Computed values

formula; space group; method; result
Ni6BAs2; P-62m, #189; DFT (r2SCAN); "electrons per atom (filled shells, As 4p) 3.8; band centre from the Fermi level (filled shells, As 4p) -5.64 eV"
Pd2CuCl6; C2/c, #15; r2SCAN+U+rVV10; "electrons per atom (filled shells, Cu 3d) 9.4; band centre from the valence band top (filled shells, Cu 3d) -3.65 eV; electrons per atom (filled shells, Pd 4d) 8.7; band centre from the valence band top (filled shells, Pd 4d) -1.97 eV; electrons per atom (filled shells, Cl 3p) 5.4; band centre from the valence band top (filled shells, Cl 3p) -3.10 eV"
PtCuSb; Cmce; DFT (r2SCAN); "electrons per atom (filled shells, Pt 5d) 9.1; band centre from the Fermi level (filled shells, Pt 5d) -3.74 eV; electrons per atom (filled shells, Cu 3d) 9.7; band centre from the Fermi level (filled shells, Cu 3d) -2.81 eV; electrons per atom (filled shells, Sb 5s) 1.7; band centre from the Fermi level (filled shells, Sb 5s) -9.66 eV"
Cs2K2B10O17; C2/c; DFT (r2SCAN); "electrons per atom (filled shells, Cs 5p) 5.9; band centre from the valence band top (filled shells, Cs 5p) -6.67 eV; electrons per atom (filled shells, K 3p) 6.0; band centre from the valence band top (filled shells, K 3p) -11.09 eV; electrons per atom (filled shells, B 2p) 1.1; band centre from the valence band top (filled shells, B 2p) -5.22 eV"
RbLiTiI6; P312; r2SCAN+rVV10; "electrons per atom (filled shells, Rb 4p) 6.0; band centre from the valence band top (filled shells, Rb 4p) -10.04 eV; electrons per atom (filled shells, Ti 3d) 2.6; band centre from the valence band top (filled shells, Ti 3d) -2.16 eV; electrons per atom (filled shells, I 5p) 5.4; band centre from the valence band top (filled shells, I 5p) -1.42 eV"
Y3SbO3; C2/m, #12; DFT (r2SCAN); "electrons per atom (filled shells, Y 4d) 1.4; band centre from the valence band top (filled shells, Y 4d) -5.03 eV; electrons per atom (filled shells, Sb 5s) 1.5; band centre from the valence band top (filled shells, Sb 5s) -9.49 eV; electrons per atom (filled shells, Sb 5p) 4.0; band centre from the valence band top (filled shells, Sb 5p) -2.45 eV"
Ga3CuHf2; Cm, #8; DFT (r2SCAN); "electrons per atom (filled shells, Ga 4p) 2.4; band centre from the Fermi level (filled shells, Ga 4p) -3.57 eV"
CdGa4Bi4S; R3m; r2SCAN+rVV10; "electrons per atom (filled shells, Cd 4d) 10; band centre from the Fermi level (filled shells, Cd 4d) -9.38 eV; electrons per atom (filled shells, Ga 4s) 1.2; band centre from the Fermi level (filled shells, Ga 4s) -6.81 eV; electrons per atom (filled shells, Ga 4p) 1.9; electrons per atom (filled shells, Bi 6s) 1.6"
Cu2SrSiSe4; I222, #23; DFT (r2SCAN); "electrons per atom (filled shells, Cu 3d) 9.8; band centre from the valence band top (filled shells, Cu 3d) -2.42 eV; electrons per atom (filled shells, Si 3p) 2.3; electrons per atom (filled shells, Se 4p) 4.8; band centre from the valence band top (filled shells, Se 4p) -4.03 eV"
AgAc2P2O; C2/m, #12; DFT (r2SCAN); "electrons per atom (filled shells, P 3p) 3.7; band centre from the valence band top (filled shells, P 3p) -2.54 eV; electrons per atom (filled shells, O 2p) 4.6; band centre from the valence band top (filled shells, O 2p) -3.91 eV"
InSbO4; P21/c; DFT (r2SCAN); "electrons per atom (filled shells, Sb 5p) 1.1; band centre from the valence band top (filled shells, Sb 5p) -4.66 eV; electrons per atom (filled shells, O 2p) 5.0; band centre from the valence band top (filled shells, O 2p) -2.40 eV"
PtRuCa2N; P4/mmm, #123; DFT (r2SCAN); "electrons per atom (filled shells, Ru 4d) 7.1; band centre from the Fermi level (filled shells, Ru 4d) -2.16 eV; electrons per atom (filled shells, Pt 5d) 9.5; band centre from the Fermi level (filled shells, Pt 5d) -2.41 eV; electrons per atom (filled shells, N 2p) 4.2; band centre from the Fermi level (filled shells, N 2p) -4.57 eV"